{"compound": "thermal ALD of CuAl2 on Al-terminated θ-CuAl2(001) from [CuCl]3, then Al(CH3CH(CH2)CH3)3", "system": "doses: 10 Pa for 2 s then 100 Pa for 10 s, with 5 s purges", "method": "a mean-field microkinetic model on r2SCAN+rVV10//rev-vdW-DF2 (worse than guessing on published processes)", "remark": "this model missed its lab check; growth from the precursor alone may be false; saturation is unsure, as dense layers rebuild the surface; unlimited, CVD-like growth from an endless supply of gas, off the film's composition; the amount may depend on the film's assumed reach; the co-reactant alone keeps depositing its own metal; the outcome rests on a by-product's vapour pressure, which is very unsure", "net GPC (Al, 100 °C) [atoms/nm²]": 570, "net GPC (Cu, 100 °C) [atoms/nm²]": 63}
{"compound": "thermal atomic layer deposition of RuAl from sequential pulses of Ru(acac)3, AlCl₃ and H₂ on the Al-terminated RuAl(100) surface", "system": "doses: 10 Pa for 2 s then 100 Pa for 10 s then 100 Pa for 10 s, with 5 s purges, acac: acetylacetonate", "method": "a mean-field microkinetic model on optB88-vdW//rev-vdW-DF2 (worse than guessing on published processes)", "remark": "this model missed its lab check; the model has no sink for the precursor's carbon, so any that stays limits growth; saturation is unsure, as dense layers rebuild the surface; no growth of RuAl, with solid C favoured; that may be false, as this functional puts deposition too far uphill", "net GPC (Al, 100 °C) [atoms/nm²]": 0.00, "net GPC (Ru, 100 °C) [atoms/nm²]": 0.00}
{"compound": "thermal ALD of NiAl on Al/Ni-terminated NiAl(110) from Ni(iPr-dad)2, then Al(N(CH3)2)3, then H2", "system": "doses: 10 Pa for 2 s then 100 Pa for 10 s then 100 Pa for 10 s, with 5 s purges, iPr-dad: 1,4-diisopropyl-1,4-diazabutadiene", "method": "a mean-field microkinetic model on optB88-vdW//rev-vdW-DF2 (worse than guessing on published processes)", "remark": "this model missed its lab check; the model has no sink for the precursor's carbon, so any that stays limits growth; no growth of NiAl, with solid AlN favoured; that may be false, as this functional puts deposition too far uphill; the co-reactant alone keeps depositing its own metal; not yet steady", "net GPC (Al, 300 °C) [atoms/nm²]": 0.31, "net GPC (Ni, 300 °C) [atoms/nm²]": 0.0069}
{"compound": "thermal ALD of Al3Sc on Al/Sc-terminated Al3Sc(111) from ScCp3, then Al(CH3)2Cl, then H2", "system": "doses: 10 Pa for 2 s then 100 Pa for 10 s then 100 Pa for 10 s, with 5 s purges", "method": "a mean-field microkinetic model on RPBE//rev-vdW-DF2 (worse than guessing on published processes)", "remark": "this model missed its lab check; the precursor already loosens a ligand as it lands; the model has no sink for the precursor's carbon, so any that stays limits growth; saturation is unsure, as dense layers rebuild the surface; etching, with solid C favoured; that may be false, as this functional puts deposition too far uphill; the amount may depend on the film's assumed reach; the co-reactant alone keeps depositing its own metal; etching may be this functional's error", "net GPC (Al, 300 °C) [atoms/nm²]": -11, "net GPC (Sc, 300 °C) [atoms/nm²]": -3.8, "net GPC (Al, 400 °C) [atoms/nm²]": -11, "net GPC (Sc, 400 °C) [atoms/nm²]": -3.8}
{"compound": "thermal IrAl ALD on the Al/Ir-terminated (110) face of IrAl with Ir(CH₂CHCH₂)₃ in the first half-cycle and Al(CH₃CH(CH₂)CH₃)3 in the second", "system": "doses: 10 Pa for 2 s then 100 Pa for 10 s, with 5 s purges", "method": "a mean-field microkinetic model on r2SCAN+rVV10//rev-vdW-DF2 (worse than guessing on published processes)", "remark": "this model missed its lab check; the model has no sink for the precursor's carbon, so any that stays limits growth; no growth of IrAl, with solid C favoured; that may be false, as this functional puts deposition too far uphill; not yet steady", "net GPC (Al, 300 °C) [atoms/nm²]": 0.086, "net GPC (Ir, 300 °C) [atoms/nm²]": 0.00}
{"compound": "ABC-type thermal ALD of Al₃Ta (A = Ta(CH₃O)₅, B = Al(N(CH₃)₂)3, C = H₂) on Al₃Ta(110) with Al termination", "system": "doses: 10 Pa for 2 s then 100 Pa for 10 s then 100 Pa for 10 s, with 5 s purges", "method": "a mean-field microkinetic model on r2SCAN+rVV10//rev-vdW-DF2 (worse than guessing on published processes)", "remark": "this model missed its lab check; the model has no sink for the precursor's carbon, so any that stays limits growth; saturation is unsure, as dense layers rebuild the surface; no growth of Al3Ta, with solid TaC favoured; that may be false, as this functional puts deposition too far uphill; not yet steady", "net GPC (Al, 200 °C) [atoms/nm²]": -0.071, "net GPC (Ta, 200 °C) [atoms/nm²]": 0.043}
{"compound": "three-step thermal ALD process for CoAl on the Al/Co-terminated (110) surface of CoAl with Co(Me-amd)2, AlCl₃ and H₂ dosed in that order", "system": "doses: 10 Pa for 2 s then 100 Pa for 10 s then 100 Pa for 10 s, with 5 s purges, Me-amd: N,N'-dimethylacetamidinate", "method": "a mean-field microkinetic model on r2SCAN+rVV10//rev-vdW-DF2 (worse than guessing on published processes)", "remark": "this model missed its lab check; the model has no sink for the precursor's carbon, so any that stays limits growth; the precursor may be bound too weakly, as this method favours another spin; the slab's lower magnetic state isn't used; no growth of CoAl, with solid AlN favoured; that may be false, as this functional puts deposition too far uphill", "net GPC (Al, 100 °C) [atoms/nm²]": 0.00, "net GPC (Co, 100 °C) [atoms/nm²]": 0.00}
{"compound": "RhAl thermal ALD on Al/Rh-terminated RhAl(110) using sequential RhH(PF₃)₄, Al(N(CH₃)₂)3 and H₂ pulses", "system": "doses: 10 Pa for 2 s then 100 Pa for 10 s then 100 Pa for 10 s, with 5 s purges", "method": "a mean-field microkinetic model on RPBE//rev-vdW-DF2 (worse than guessing on published processes)", "remark": "this model missed its lab check; growth from the precursor alone may be false; saturation is unsure, as dense layers rebuild the surface; no growth of RhAl, with solid AlN favoured; that may be false, as this functional puts deposition too far uphill; not yet steady", "net GPC (Al, 300 °C) [atoms/nm²]": 0.022, "net GPC (Rh, 300 °C) [atoms/nm²]": 0.00}
{"compound": "thermal ALD of TiAl on Al-terminated γ-TiAl(110) from Ti(N(CH3)2)4, then AlH3(N(CH3)3)", "system": "doses: 10 Pa for 2 s then 100 Pa for 10 s, with 5 s purges", "method": "a mean-field microkinetic model on optB88-vdW//rev-vdW-DF2 (worse than guessing on published processes)", "remark": "this model missed its lab check; the model has no sink for the precursor's carbon, so any that stays limits growth; some by-products' volatility is assumed; saturation is unsure, as dense layers rebuild the surface; no growth of TiAl, with solid AlN favoured; that may be false, as this functional puts deposition too far uphill; the co-reactant alone keeps depositing its own metal; not yet steady; a gap in growth may be false, as a full layer can jam in the model", "net GPC (Al, 300 °C) [atoms/nm²]": 0.017, "net GPC (Ti, 300 °C) [atoms/nm²]": 0.0057}
{"compound": "thermal ALD of Al3Ti on Al-terminated Al3Ti(110) from TiCpCl3, then Al(CH3)2Cl, then H2", "system": "doses: 10 Pa for 2 s then 100 Pa for 10 s then 100 Pa for 10 s, with 5 s purges", "method": "a mean-field microkinetic model on r2SCAN+rVV10//rev-vdW-DF2 (worse than guessing on published processes)", "remark": "this model missed its lab check; the model has no sink for the precursor's carbon, so any that stays limits growth; saturation is unsure, as dense layers rebuild the surface; no growth of Al3Ti, with solid TiC favoured; that may be false, as this functional puts deposition too far uphill; not yet steady", "net GPC (Al, 200 °C) [atoms/nm²]": 0.00, "net GPC (Ti, 200 °C) [atoms/nm²]": 0.00}